compound  space group  system  functional  electronic DOS in a window of about ±0.4 eV centered on the Fermi energy [states/eV per atom]
AgTaS3  Cmcm  neutral Ag-on-Ta antisite, 30-atom cell  r2SCAN meta-GGA  0.201